Compound	Space group	Theory	Root-mean-square displacement of Ba along one axis at 0 K [Å]	Root-mean-square displacement of Sn along one axis at 0 K [Å]	Root-mean-square displacement of Te along one axis at 0 K [Å]	Root-mean-square displacement of O along one axis at 0 K [Å]
BaSnTeO₆	P312	r2SCAN	0.039	0.032	0.030	0.057